{"formula": "orthorhombic Hf2N (dihafnium nitride)", "sg": "Pnnm", "case": "no spin", "xc": "r²SCAN+rVV10", "calculated density [g cm⁻³]": 13.51, "cohesive energy (E_coh) [eV per atom]": 7.47, "N(EF) [per eV per atom]": 0.372}
{"formula": "As2Se6S", "sg": "C2/m", "xc": "r²SCAN+D4", "calculated density [g cm⁻³]": 5.35, "energy relative to competing phases [meV/atom]": 212, "N(EF) [per eV per atom]": 0.35}
{"formula": "tetragonal GaHg2AgTe4", "sg": "I-42m", "xc": "r²SCAN+rVV10", "calculated density [g cm⁻³]": 6.98, "energy relative to competing phases [meV/atom]": 3, "cohesive energy (E_coh) [eV per atom]": 2.44}
{"formula": "orthorhombic MoNb15B16", "sg": "Cmm2", "xc": "DFT (r2SCAN)", "calculated density [g cm⁻³]": 7.61, "energy relative to competing phases [meV/atom]": 0, "cohesive energy (E_coh) [eV per atom]": 7.12, "N(EF) [per eV per atom]": 0.26}
{"formula": "tetragonal Ni4TiAs2", "sg": "P42/mnm", "xc": "DFT (r2SCAN)", "calculated density [g cm⁻³]": 8.12, "energy relative to competing phases [meV/atom]": 43, "cohesive energy (E_coh) [eV per atom]": 4.58, "N(EF) [per eV per atom]": 0.72}
{"formula": "Cu32Cd15PtO64", "sg": "C2", "xc": "r²SCAN+U", "calculated density [g cm⁻³]": 6.89, "energy relative to competing phases [meV/atom]": 23}
{"formula": "monoclinic LaAs2P3", "sg": "P21/m", "xc": "r²SCAN+rVV10", "calculated density [g cm⁻³]": 4.78, "energy relative to competing phases [meV/atom]": 56, "cohesive energy (E_coh) [eV per atom]": 4.12}
{"formula": "ReO3-type aluminum trifluoride", "xc": "DFT (r2SCAN)", "calculated density [g cm⁻³]": 3.00, "energy relative to competing phases [meV/atom]": 10, "cohesive energy (E_coh) [eV per atom]": 5.42, "experiment": "AlF3 (R-3c): density = 3.197 g/cm³ (293 K), cohesive energy = 510 kcal/mol (298 K)"}
{"formula": "triclinic FeLu8Ge3O20", "sg": "P1", "xc": "DFT (r2SCAN)", "calculated density [g cm⁻³]": 7.76, "energy relative to competing phases [meV/atom]": 38, "cohesive energy (E_coh) [eV per atom]": 6.44}
{"formula": "Ba3TcO6", "sg": "C2/m", "xc": "DFT (r2SCAN)", "calculated density [g cm⁻³]": 5.99, "energy relative to competing phases [meV/atom]": 43, "cohesive energy (E_coh) [eV per atom]": 5.43}
{"formula": "rhombohedral MgIn2Se4 (magnesium indium selenide)", "sg": "R-3m", "xc": "r²SCAN+rVV10", "calculated density [g cm⁻³]": 4.98, "energy relative to competing phases [meV/atom]": -11, "cohesive energy (E_coh) [eV per atom]": 3.47}
{"formula": "rhombohedral Ta4C3", "sg": "R3m", "xc": "DFT (r2SCAN)", "calculated density [g cm⁻³]": 14.67, "energy relative to competing phases [meV/atom]": 59, "cohesive energy (E_coh) [eV per atom]": 8.47, "N(EF) [per eV per atom]": 0.19}
{"formula": "Sc2MgHf", "sg": "R-3m", "xc": "DFT (r2SCAN)", "calculated density [g cm⁻³]": 5.13, "cohesive energy (E_coh) [eV per atom]": 4.01, "N(EF) [per eV per atom]": 0.718}
{"formula": "monoclinic AgCu9", "sg": "C2/m", "xc": "DFT (r2SCAN)", "calculated density [g cm⁻³]": 9.36, "energy relative to competing phases [meV/atom]": 48, "cohesive energy (E_coh) [eV per atom]": 3.74, "N(EF) [per eV per atom]": 0.29}
{"formula": "trigonal V2SnO6", "sg": "P-31m", "xc": "r²SCAN+rVV10", "calculated density [g cm⁻³]": 5.66, "energy relative to competing phases [meV/atom]": 41, "cohesive energy (E_coh) [eV per atom]": 5.78}
{"formula": "rhombohedral Mg2Ge3O8", "sg": "R-3m", "xc": "DFT (r2SCAN)", "calculated density [g cm⁻³]": 4.71, "energy relative to competing phases [meV/atom]": 139, "cohesive energy (E_coh) [eV per atom]": 5.00}
{"formula": "Er8Mn3Mo5O28", "sg": "C2", "xc": "r²SCAN+U", "calculated density [g cm⁻³]": 7.59, "energy relative to competing phases [meV/atom]": 11}
{"formula": "cubic ZrGeO4 (zirconium germanate)", "sg": "F-43m", "xc": "DFT (r2SCAN)", "calculated density [g cm⁻³]": 2.47, "energy relative to competing phases [meV/atom]": 238, "cohesive energy (E_coh) [eV per atom]": 6.05}
{"formula": "monoclinic V2CaO4", "sg": "P21/c", "xc": "r²SCAN+U", "calculated density [g cm⁻³]": 4.61, "energy relative to competing phases [meV/atom]": -72}
{"formula": "cubic Fe4NbMg", "sg": "F-43m", "xc": "DFT (r2SCAN)", "calculated density [g cm⁻³]": 6.98, "energy relative to competing phases [meV/atom]": 41, "cohesive energy (E_coh) [eV per atom]": 4.44, "N(EF) [per eV per atom]": 0.33}
{"formula": "Ag2CdSiTe2Se2", "sg": "C2", "xc": "r²SCAN+rVV10", "calculated density [g cm⁻³]": 5.72, "energy relative to competing phases [meV/atom]": 61, "cohesive energy (E_coh) [eV per atom]": 3.14}
{"formula": "monoclinic AlHg8Mg7O16", "sg": "C2/m", "xc": "r²SCANh", "calculated density [g cm⁻³]": 8.27, "energy relative to competing phases [meV/atom]": 62}
{"formula": "Cu7RuV8O32", "sg": "P1", "xc": "r²SCAN+U+rVV10", "calculated density [g cm⁻³]": 4.78, "energy relative to competing phases [meV/atom]": 100}
{"formula": "monoclinic V2CrO5", "sg": "Cc", "xc": "r²SCAN+U", "calculated density [g cm⁻³]": 4.78, "energy relative to competing phases [meV/atom]": -4}